First-principles data

RuOs4CrV6 (Imm2, #44); PET-OMat-S (machine-learned potential); formation energy -0.28 eV per atom